## a-InGaZnO4 obtained at a quenching rate of 270 K ps⁻¹, In atom (bonded to 6 O; 2.86 Å from the defect) at interstitial H (charge -1; as a hydroxyl; nearest metals Zn at 2.5 Å, Ga at 2.6 Å, Zn at 2.6 Å, Ga at 2.8 Å and In at 2.8 Å)
LAK on r2SCAN geometries results
remark: such values missed their lab check, which had only other elements; a learned potential made the glass; it may ionize in a larger cell; metals trap two of the electrons, and in HSE06 such forms are almost never as stable as charge +1; the sign means little, as η is near 1
¹¹⁵In quadrupolar coupling constant C_Q: -164 MHz